| Formula | System | Theory | Remark | NQCC C_Q for ¹⁷O [MHz] | Quadrupolar asymmetry |
|---|---|---|---|---|---|
| a-InGaZnO4 | O atom (bonded to 1 In, 1 Ga and 2 Zn; 3.51 Å from the defect) at interstitial H (charge -1; as a hydroxyl; nearest metals Zn at 2.2 Å, Zn at 2.3 Å, Ga at 2.4 Å, In at 2.7 Å and In at 3.0 Å) | r2SCAN | such values missed their lab check; a learned potential made the glass; it may ionize in a larger cell; metals trap two of the electrons, and in HSE06 such forms are almost never as stable as charge +1; includes a lasting rearrangement of the glass | 2.73 | 0.58 |